DFT (PBEsol) gives a random distribution of Al on the Si sublattice of cubic NiSi2 in Fm-3m (12.1 defects per 100 lattice sites, i.e. 18% of the Si sublattice) a typical Al–Al nearest-neighbor distance of 2.73 Å, a typical interatomic distance from aluminum to the closest nickel atom of 2.37 Å, a typical interatomic distance from aluminum to the closest silicon atom of 2.67 Å, a typical Ni–Ni nearest-neighbor distance of 3.73 Å, a typical interatomic distance from nickel to the closest silicon atom of 2.30 Å and a typical Si–Si nearest-neighbor distance of 2.68 Å.